Computed values

Task: estimate the r2SCAN shifted to the HSE06 gap result for Li2CuBrCl2 (Cmc21, no. 36).
Answer: refractive index at 589 nm (along a) 1.74, refractive index at 589 nm (along b) 1.75 and refractive index at 589 nm (along c) 1.76

Q: What does r2SCAN+rVV10 shifted to the HSE06 gap give for C40H26Br2 (C2, no. 5)?
A: The refractive index at 589 nm (along b) is 1.85, the refractive index at 589 nm (at 46° from c) is 1.86 and the refractive index at 589 nm (at 25° from a) is 2.32.

Task: estimate the r2SCAN shifted to the HSE06 gap result for NaTlPtO4 (Imma, no. 74).
Answer: refractive index at 589 nm (along a) 2.47, refractive index at 589 nm (along b) 2.33 and refractive index at 589 nm (along c) 2.43

Task: estimate the r2SCAN+rVV10 shifted to the HSE06 gap result for Ba3Ac2UAs6 (C2/m, no. 12).
Answer: refractive index at 589 nm (at 5° from a) 3.54, refractive index at 589 nm (nearly perpendicular to the ab plane) 3.47 and refractive index at 589 nm (along b) 3.87

Task: estimate the r2SCAN+rVV10 shifted to the HSE06 gap result for ordered Rb0.5Na0.5PbAs (P3m1, no. 156).
Answer: refractive index at 589 nm (across c) 4.50 and refractive index at 589 nm (along c) 3.47

Q: What does r2SCAN+U shifted to the HSE06 gap give for Mn4CrF10 (R-3m, no. 166)?
A: The refractive index at 589 nm (across c) is 1.56 and the refractive index at 589 nm (along c) is 1.57.

Task: estimate the r2SCAN shifted to the HSE06 gap result for Rb2PbSnO4 (Pmn21).
Answer: refractive index at 589 nm (along a) 2.03, refractive index at 589 nm (along b) 1.89 and refractive index at 589 nm (along c) 1.90

Task: estimate the r2SCAN+rVV10 shifted to the HSE06 gap result for Bi2ZnO4 (C2/m, no. 12).
Answer: refractive index at 589 nm (at 40° from c) 2.34, refractive index at 589 nm (at 18° from a) 2.40 and refractive index at 589 nm (along b) 2.52

Q: What does r2SCAN shifted to the HSE06 gap give for Tl2ReF7 (C2/c, no. 15)?
A: The refractive index at 589 nm (at 13° from a) is 1.76, the refractive index at 589 nm (along b) is 1.80 and the refractive index at 589 nm (at 32° from c) is 1.82.

Task: estimate the r2SCAN shifted to the HSE06 gap result for Ca3F7 (C2/m, no. 12).
Answer: refractive index at 589 nm (at 27° from c) 1.48, refractive index at 589 nm (along b) 1.50 and refractive index at 589 nm (at 31° from a) 2.10

Q: What does r2SCAN shifted to the HSE06 gap give for Na[B(OH)3][B3O3F2(OH)2] (P-1)?
A: The refractive index at 589 nm (nearly perpendicular to the bc plane) is 1.38, the refractive index at 589 nm (at 3° from c) is 1.48 and the refractive index at 589 nm (nearly perpendicular to the ac plane) is 1.49.

Q: What does r2SCAN shifted to the HSE06 gap + spin-orbit coupling give for PbBOF3 (P21/c)?
A: The refractive index at 589 nm (at 5° from c) is 1.79, the refractive index at 589 nm (along b) is 1.80 and the refractive index at 589 nm (nearly perpendicular to the bc plane) is 1.82.

Q: What does r2SCAN shifted to the HSE06 gap give for K2Cd3F8 (C2/m, no. 12)?
A: The refractive index at 589 nm (nearly perpendicular to the bc plane) is 1.43, the refractive index at 589 nm (at 3° from c) is 1.45 and the refractive index at 589 nm (along b) is 1.45.

Q: What does r2SCAN+rVV10 shifted to the HSE06 gap give for GdHI2 (P63/mmc, no. 194)?
A: The refractive index at 589 nm (across c) is 2.33 and the refractive index at 589 nm (along c) is 2.31.

Q: What does r2SCAN shifted to the HSE06 gap give for BaZnOSe (P3m1)?
A: The refractive index at 589 nm (across c) is 2.42 and the refractive index at 589 nm (along c) is 2.12.

Task: estimate the r2SCAN+rVV10 shifted to the HSE06 gap result for C10H10Br8N2Sn (P-1).
Answer: refractive index at 589 nm (at 32° from a) 1.81, refractive index at 589 nm (at 57° from b) 1.99 and refractive index at 589 nm (at 35° from b) 2.09

Q: What does r2SCAN shifted to the HSE06 gap give for WSiO5 (C2/c)?
A: The refractive index at 589 nm (perpendicular to the bc plane) is 2.10, the refractive index at 589 nm (along b) is 2.10 and the refractive index at 589 nm (along c) is 2.29.

Q: What does r2SCAN+rVV10 shifted to the HSE06 gap give for Li4Sm3DyTe8 (R-3m, no. 166)?
A: The refractive index at 589 nm (across c) is 3.35 and the refractive index at 589 nm (along c) is 3.08.

Q: What does r2SCAN+rVV10 shifted to the HSE06 gap give for SnCl4·2H2O (Pbcn, no. 60)?
A: The refractive index at 589 nm (along a) is 1.79, the refractive index at 589 nm (along b) is 1.68 and the refractive index at 589 nm (along c) is 1.75.

Task: estimate the r2SCAN+rVV10 shifted to the HSE06 gap result for K2AgPSe4 (Fddd, no. 70).
Answer: refractive index at 589 nm (along a) 2.43, refractive index at 589 nm (along b) 2.29 and refractive index at 589 nm (along c) 2.28

Q: What does r2SCAN+rVV10 shifted to the HSE06 gap give for Cs2Na2P2Se6 (C2/m)?
A: The refractive index at 589 nm (nearly perpendicular to the ab plane) is 2.08, the refractive index at 589 nm (at 4° from a) is 2.23 and the refractive index at 589 nm (along b) is 2.29.

Task: estimate the r2SCAN+U shifted to the HSE06 gap result for Cr3(P2O7)2 (P-1, no. 2).
Answer: refractive index at 589 nm (at 35° from c) 1.77, refractive index at 589 nm (at 46° from a) 1.77 and refractive index at 589 nm (at 34° from b) 1.80

Task: estimate the r2SCAN+U shifted to the HSE06 gap result for Ba3CoMn2O9 (C2/m).
Answer: refractive index at 589 nm (at 5° from a) 2.36, refractive index at 589 nm (along b) 2.38 and refractive index at 589 nm (nearly perpendicular to the ab plane) 2.58

Task: estimate the r2SCAN+U shifted to the HSE06 gap result for NiGeF4 (Pmn21).
Answer: refractive index at 589 nm (along a) 1.62, refractive index at 589 nm (along b) 1.61 and refractive index at 589 nm (along c) 1.61

Task: estimate the r2SCAN+rVV10 shifted to the HSE06 gap result for GdSbI6 (C2, no. 5).
Answer: refractive index at 589 nm (perpendicular to the ab plane) 2.46, refractive index at 589 nm (along b) 2.54 and refractive index at 589 nm (along a) 2.54

Q: What does r2SCAN shifted to the HSE06 gap give for K2CAsPO7 (P21/m, no. 11)?
A: The refractive index at 589 nm (at 24° from a) is 1.58, the refractive index at 589 nm (at 31° from c) is 1.63 and the refractive index at 589 nm (along b) is 1.64.

Task: estimate the r2SCAN+U shifted to the HSE06 gap result for Co3OF5 (Cm, no. 8).
Answer: refractive index at 589 nm (along b) 1.63, refractive index at 589 nm (at 47° from a) 1.79 and refractive index at 589 nm (at 27° from c) 2.30

Q: What does r2SCAN+rVV10 shifted to the HSE06 gap give for ordered NaTa0.5Nb0.5Te2 (P-6m2, no. 187)?
A: The refractive index at 589 nm (across c) is 3.32 and the refractive index at 589 nm (along c) is 3.05.

Q: What does r2SCAN+rVV10 shifted to the HSE06 gap give for C16H16BrNO (P21, no. 4)?
A: The refractive index at 589 nm (at 26° from c) is 1.70, the refractive index at 589 nm (along b) is 1.87 and the refractive index at 589 nm (at 22° from a) is 1.91.

Q: What does r2SCAN+U+rVV10 shifted to the HSE06 gap give for K2InTiI6 (P1, no. 1)?
A: The refractive index at 589 nm (at 41° from a) is 1.90, the refractive index at 589 nm (at 36° from c) is 2.20 and the refractive index at 589 nm (at 40° from b) is 2.27.

Task: estimate the r2SCAN+rVV10 shifted to the HSE06 gap result for N2O3 (nitrous anhydride) (P212121, no. 19).
Answer: refractive index at 589 nm (along a) 2.14, refractive index at 589 nm (along b) 1.96 and refractive index at 589 nm (along c) 1.86

Q: What does r2SCAN shifted to the HSE06 gap give for Mg2PuOsO8 (Cmmm, no. 65)?
A: The refractive index at 589 nm (along a) is 2.94, the refractive index at 589 nm (along b) is 2.38 and the refractive index at 589 nm (along c) is 3.28.